Computed values

DFT-PBE run on Sn2VSe6, sheet finished: magnetic moment = 0.11 μ_B/atom
EAM (force field) run on cubic Fe7Co in Im-3m, cubic, ε_biax = -1.2% in the (001) plane finished: strain-induced change in total energy = 1.955 meV per atom, mean biaxial stress (tension positive) = -2.216 GPa